N diffusion along the Σ3 (112)[1-10] symmetric tilt grain boundary in fcc Cu | RPBE (remark: the same calculation in r2SCAN missed its lab check) | relative stability of substitutional N (energy above the lowest-energy N state there): 0.43 eV | energy of the N interstitial relative to the lowest-energy N configuration there: 0.00 eV
N diffusion along the Σ3(111)[11̄0] symmetric tilt GB in bcc Mo | DFT-PBEsol (remark: the same calculation in r2SCAN missed its lab check) | relative stability of substitutional N (energy above the lowest-energy N state there): 1.10 eV | energy of the N interstitial relative to the lowest-energy N configuration there: 0.00 eV